{"compound": "GaAl4As2P3", "space_group": "P1", "method": "GFN1-xTB (tight binding)", "atomic volume [Å³ per atom]": 21.7}
{"compound": "HgTe", "space_group": "P3221", "system": "(10-10) surface, 17.8 Å film", "method": "PBE", "mean distance to the closest neighbouring atom [Å]": 2.734, "vertical distance between the film's topmost and bottommost nuclei [Å]": 17.55, "shortest interatomic distance [Å]": 2.674}
{"compound": "Hf₃S₅Te", "system": "nanosheet", "method": "HSE06", "ionization energy [eV]": 5.46}
{"compound": "AlSrGeH", "space_group": "P3m1", "system": "neutral Al vacancy defect (Vac_Al), relative to the pure elements, supercell of 36 atoms", "method": "r2SCAN", "ΔEf [eV]": 3.20}
{"compound": "TiHfN₂", "space_group": "Pmmn", "system": "neutral Hf antisite on the Ti site (Hf_Ti), relative to the pure elements, supercell of 32 atoms", "method": "PET-OMAD-S (machine-learned potential)", "ΔEf [eV]": 0.08}
{"compound": "CdInAlO4", "space_group": "R3m", "system": "(11-20) surface, 8.3 Å film", "method": "PBEsol", "mean distance to the closest neighbouring atom [Å]": 1.967, "vertical distance between the film's topmost and bottommost nuclei [Å]": 7.288, "shortest interatomic distance [Å]": 1.780}
{"compound": "Ba2Pd7Hg3O14", "space_group": "C2/m", "system": "neutral B interstitial, 26-atom cell, from the pure elements", "method": "r2SCAN", "ΔEf [eV]": -1.51}
{"compound": "BiCsF₆", "space_group": "R3̄", "method": "PBE", "calculated bandgap [eV]": 3.05}
{"compound": "RbTiPBr2", "space_group": "P-6m2", "system": "neutral Ti-on-P antisite, 35-atom cell, from the pure elements", "method": "PBEsol", "ΔEf [eV]": 2.71}
{"compound": "Ni₈Ge₅Si₃", "space_group": "Pm", "method": "PBE", "DOS within ~0.4 eV of EF [states/eV per atom]": 0.312}
{"compound": "PtF4", "space_group": "Fdd2", "system": "(110) surface, 13.5 Å film", "method": "PBE", "work function [eV]": 8.29}
{"compound": "chalcopyrite InCuS₂(110) surface", "system": "3.9 Å thick film", "method": "PBE+D3", "calculated minimum direct energy gap [eV]": 1.380, "experimental value": "bulk InCuS2 (chalcopyrite, I-42d): band gap 1.5 eV"}